PBEsol ΔSCF on r2SCAN+rVV10 geometries run on bare Ni(111) slab, Cl atom (bonded to 3 Ni of the surface) of reacted MoO2Cl2 (split into ClMoO2 (on Ni) and Cl (on Ni)), 1.20 nm⁻² coverage (remark: not checked against measurements; other products may be lower) finished: Cl 2p3/2 binding energy shift relative to Cl bonded to Mo in gas-phase MoO2Cl2 (work function of the adsorbate-free surface added) = -2.64 eV
r2SCAN ΔSCF on r2SCAN+rVV10 geometries run on bare bixbyite In2O3(111), Cl atom (bonded to 2 In of the surface) of reacted ZrCl4 (split into Cl3Zr (on In and O) and Cl (on In)), coverage 0.56 per nm² (remark: not checked against measurements; other products may be lower) finished: Cl 2p3/2 core-level shift (CLS) from the line of Cl bound to Zr in gas-phase ZrCl4 = -2.66 eV, Cl 2p3/2 binding-energy shift excluding final-state relaxation, relative to Cl bound to Zr in gaseous ZrCl4 = -1.13 eV, final-state component ΔE_final of the Cl 2p3/2 shift from Cl bonded to Zr in ZrCl4 gas = -1.53 eV
r2SCAN ΔSCF on r2SCAN+rVV10 geometries run on fluorinated m-HfO2(-111) slab with 18.3 F atoms per nm² of surface, Cl atom (bonded to Ti; one of 3 alike) of intact adsorbed TiCl4, 0.76 nm⁻² coverage (remark: not checked against measurements; the surface is metastable, as it has a lower form; partly dissociated, with a bond stretched by over 18%; a bond of the surface opens) finished: Cl 2p3/2 core-level shift (CLS) from the line of Cl bound to Ti in gas-phase TiCl4 = -1.06 eV, Cl 2p3/2 binding-energy shift excluding final-state relaxation, relative to Cl bound to Ti in gaseous TiCl4 = -0.06 eV, final-state component ΔE_final of the Cl 2p3/2 shift from Cl bonded to Ti in TiCl4 gas = -1.00 eV
r2SCAN ΔSCF on r2SCAN+rVV10 geometries run on TiN(111) with NH adsorbed at 100% of the lattice positions that the next N atoms would occupy, Cl atom (in BCl2; bonded to B; accepting 2 H bonds from N; one of 2 alike) of the adsorbed product of the step N-H* + BCl3 → N-BCl2* + HCl, 1.08 nm⁻² coverage (remark: not checked against measurements; an idealized termination; the product may have lower forms; the hole is probably overscreened in this small cell) finished: Cl 2p3/2 binding energy shift relative to Cl bonded to B in gas-phase BCl3 (work function of the adsorbate-free surface added) = -4.16 eV, electronic relaxation part of the work-function-corrected chlorine 2p3/2 XPS shift vs. Cl attached to B in BCl3 vapour (Φ of the adsorbate-free surface added) = -2.12 eV
PBEsol ΔSCF on r2SCAN+rVV10 geometries run on AlN(0001) with three OH and one H2O per four outermost Al atoms, one on each, Cl atom (bonded to B; accepting 2 H bonds from O; one of 3 alike) of intact adsorbed BCl3, 1.00 nm⁻² coverage (remark: not checked against measurements; the slab has an unscreened polarization field; the surface is metastable, as it has a lower form; a bond of the surface opens) finished: Cl 2p3/2 core-level shift (CLS) from the line of Cl bound to B in gas-phase BCl3 = -2.96 eV
HSE06 ΔSCF on r2SCAN+rVV10 geometries run on amorphous InGaZnO4 with a surface OH density of 6.9 nm⁻², Cl atom (in Cl2HOTi; bonded to Ti; one of 2 alike) of the adsorbed product of the step O-TiCl3* + H2O → O-TiCl2(OH)* + HCl (earlier: TiCl4 binds at O-H and loses Cl as HCl), 0.86 nm⁻² coverage (remark: not checked against measurements; one small patch, and a learned potential made the glass; the surface is metastable, as it has a lower form; the product may have lower forms) finished: Cl 2p3/2 core-level shift (CLS) from the line of Cl bound to Ti in gas-phase TiCl4 = -2.52 eV
r2SCAN ΔSCF on r2SCAN+rVV10 geometries run on clean Cu2O(111) slab, Cl atom (in C3H7Cl2Si; bonded to Si) of reacted Si(nPr)Cl3 (split into C3H7Cl2Si (on Cu and O) and Cl (on Cu)), 0.81 nm⁻² coverage (remark: not checked against measurements; another termination may be more stable; the surface is metastable, as it has a lower form; includes a rearrangement of the slab; other products may be lower) finished: Cl 2p3/2 BE shift relative to Cl bonded to Si in gaseous Si(n-Pr)Cl3 = -0.82 eV, initial-state part of the Cl 2p3/2 shift (relative to Cl bonded to Si in gaseous Si(nPr)Cl3) = 0.67 eV, final-state (screening) part of the Cl 2p3/2 shift (relative to Cl bonded to Si in gaseous Si(nPr)Cl3) = -1.49 eV
r2SCAN ΔSCF on r2SCAN+rVV10 geometries run on distorted cubic TaN(100) without adsorbates, Cl atom (bonded to Si, and to Ta of the surface; one of 3 alike) of intact adsorbed SiHCl3, 0.65 nm⁻² coverage (remark: not checked against measurements; the thin slab distorts; the surface is metastable, as it has a lower form; partly dissociated, with a bond stretched by over 18%; the slab is probably too thin, so it may be 0.4 eV off; at best metastable, as a reacted form is lower) finished: Cl 2p3/2 binding energy shift relative to Cl bonded to Si in gas-phase SiHCl3 (work function of the adsorbate-free surface added) = -3.97 eV, Cl 2p3/2 BE shift, initial-state part (adsorbate-free surface WF added, reference: Cl bonded to Si in gas-phase SiHCl3) = -1.22 eV, electronic relaxation part of the work-function-corrected chlorine 2p3/2 XPS shift vs. Cl attached to Si in SiHCl3 vapour (Φ of the adsorbate-free surface added) = -2.75 eV
PBEsol ΔSCF on r2SCAN+rVV10 geometries run on clean (0001) face of Al2O3 in the alpha phase, Cl atom (bonded to Al of the surface) of the adsorbed product of the step BCl3 → BCl2* + Cl*, 0.73 nm⁻² coverage (remark: not checked against measurements; the product may have lower forms) finished: Cl 2p3/2 core-level shift (CLS) from the line of Cl bound to B in gas-phase BCl3 = -3.60 eV
PBEsol ΔSCF on r2SCAN+rVV10 geometries run on hydroxylated β-Ga2O3(010) surface with 5.8 terminal and 5.8 bridging OH groups per nm², Cl atom (in AlCl2; bonded to Al) of the adsorbed product of the step O-H* + AlCl3 → O-AlCl2* + HCl, 0.73 nm⁻² coverage (remark: not checked against measurements; the product may have lower forms) finished: Cl 2p3/2 core-level shift (CLS) from the line of Cl bound to Al in gas-phase AlCl3 = -3.07 eV
RPBE ΔSCF on r2SCAN+rVV10 geometries run on bare Rh(111), Cl atom (in Cl2Si; bonded to Si, and to Rh of the surface) of reacted SiHCl3 (split into Cl2Si (on Rh), H (on Rh) and Cl (on Rh)), coverage 1.01 per nm² (remark: not checked against measurements; other products may be lower) finished: Cl 2p3/2 binding energy shift relative to Cl bonded to Si in gas-phase SiHCl3 (work function of the adsorbate-free surface added) = -2.73 eV
HSE06 ΔSCF on r2SCAN+rVV10 geometries run on NH2- and NH-covered beta-phase Si3N4(0001) (6.0 and 6.0 per nm², respectively), Cl atom (in Cl3H5HfN3Ti; bonded to Ti; one of 2 alike) of the adsorbed product of the step Hf-N-H* + TiCl4 → Hf-N-TiCl3* + HCl (earlier: HfCl4 binds at N-H and loses Cl as HCl, then NH3 replaces the grafted group's Cl with NH2, releasing HCl (three times)), 0.67 nm⁻² coverage (remark: not checked against measurements; the product may have lower forms) finished: Cl 2p3/2 core-level shift (CLS) from the line of Cl bound to Ti in gas-phase TiCl4 = -4.34 eV